DFT results

Ni (Fm-3m), Cl trapped at a vacancy, ferromagnetic, vacancies in equilibrium, under 1 bar each of HCl and H2, if no compound forms | RPBE (remark: not checked against measurements) | base-10 logarithm of the solid solubility of chlorine at 100 °C in atoms per matrix atom -49.7 | base-10 logarithm of the solid solubility of chlorine at 400 °C in atoms per matrix atom -29.0 | base-10 logarithm of the solid solubility of chlorine at 800 °C in atoms per matrix atom -19.3
cubic Pt (#225), Cl in an interstitial position ($\mathrm{Cl_{i}}$), in equilibrium with Cl$_2$ at 1 bar, compound phases excluded | r²SCAN (remark: not checked against measurements; run without spin, though r2SCAN would give the crystal moments; the small cell strains the interstitial, raising its energy) | base-10 logarithm of the solid solubility of chlorine at 100 °C in atoms per matrix atom -76.4 | base-10 logarithm of the solid solubility of chlorine at 400 °C in atoms per matrix atom -44.5 | base-10 logarithm of the solid solubility of chlorine at 800 °C in atoms per matrix atom -29.6
cubic Mo (#229), Cl–vacancy complex, equilibrium vacancies, 1 bar Cl$_2$, compound formation excluded | r²SCAN (remark: not checked against measurements) | base-10 logarithm of the solid solubility of chlorine at 100 °C in atoms per matrix atom -46.8 | base-10 logarithm of the solid solubility of chlorine at 400 °C in atoms per matrix atom -27.5 | base-10 logarithm of the solid solubility of chlorine at 800 °C in atoms per matrix atom -18.5
cubic zirconium nitride (ZrN) (#225), Cl in an interstitial position ($\mathrm{Cl_{i}}$), kick-out configuration with Cl on the N site, in equilibrium with 1 bar HCl and 1 bar H$_2$, provided no compound precipitates | r²SCAN+rVV10 on rescaled r²SCAN geometries (remark: not checked against measurements; the small cell strains the interstitial, raising its energy) | base-10 logarithm of the solid solubility of chlorine at 100 °C in atoms per matrix atom -102.9 | base-10 logarithm of the solid solubility of chlorine at 400 °C in atoms per matrix atom -59.2 | base-10 logarithm of the solid solubility of chlorine at 800 °C in atoms per matrix atom -38.8
RuAl (Pm-3m), interstitial Cl, under 1 bar of Cl2, if no compound forms | PBEsol on rescaled r²SCAN geometries (remark: not checked against measurements) | base-10 logarithm of the solid solubility of chlorine at 100 °C in atoms per matrix atom -65.2 | base-10 logarithm of the solid solubility of chlorine at 400 °C in atoms per matrix atom -38.3 | base-10 logarithm of the solid solubility of chlorine at 800 °C in atoms per matrix atom -25.8
cubic Cu (#225), Cl in an interstitial position ($\mathrm{Cl_{i}}$), HCl and H$_2$ partial pressures of 1 bar each, compound formation neglected | r²SCAN+rVV10 on rescaled r²SCAN geometries (remark: not checked against measurements; the small cell strains the interstitial, raising its energy) | base-10 logarithm of the solid solubility of chlorine at 100 °C in atoms per matrix atom -73.9 | base-10 logarithm of the solid solubility of chlorine at 400 °C in atoms per matrix atom -43.2 | base-10 logarithm of the solid solubility of chlorine at 800 °C in atoms per matrix atom -28.9
cubic Rh (#225), Cl–vacancy complex, equilibrium vacancies, 1 bar Cl$_2$, compound formation excluded | r²SCAN+rVV10 on rescaled r²SCAN geometries (remark: not checked against measurements) | base-10 logarithm of the solid solubility of chlorine at 100 °C in atoms per matrix atom -38.9 | base-10 logarithm of the solid solubility of chlorine at 400 °C in atoms per matrix atom -22.8 | base-10 logarithm of the solid solubility of chlorine at 800 °C in atoms per matrix atom -15.3
Ta2N (P-31m), interstitial Cl, Cl takes a site of N and pushes that atom out, under 1 bar of Cl2, if no compound forms | r²SCAN+rVV10 on rescaled r²SCAN geometries (remark: not checked against measurements; the lowest interstitial has a host atom off its site, which may take a high barrier to reach) | base-10 logarithm of the solid solubility of chlorine at 100 °C in atoms per matrix atom -75.3 | base-10 logarithm of the solid solubility of chlorine at 400 °C in atoms per matrix atom -44.0 | base-10 logarithm of the solid solubility of chlorine at 800 °C in atoms per matrix atom -29.5
cubic W (#229), Cl–vacancy complex, vacancies in thermal equilibrium, HCl and H$_2$ partial pressures of 1 bar each, neglecting compound formation | r²SCAN (remark: not checked against measurements) | base-10 logarithm of the solid solubility of chlorine at 100 °C in atoms per matrix atom -78.2 | base-10 logarithm of the solid solubility of chlorine at 400 °C in atoms per matrix atom -45.1 | base-10 logarithm of the solid solubility of chlorine at 800 °C in atoms per matrix atom -29.7
cubic intermetallic IrAl (#221), Cl in an interstitial position ($\mathrm{Cl_{i}}$), HCl and H$_2$ partial pressures of 1 bar each, compound formation neglected | r²SCAN+rVV10 on rescaled r²SCAN geometries (remark: not checked against measurements; the real crystal is probably full of vacancies, unlike this ideal one; the small cell strains the interstitial, raising its energy) | base-10 logarithm of the solid solubility of chlorine at 100 °C in atoms per matrix atom -131.9 | base-10 logarithm of the solid solubility of chlorine at 400 °C in atoms per matrix atom -75.3 | base-10 logarithm of the solid solubility of chlorine at 800 °C in atoms per matrix atom -48.9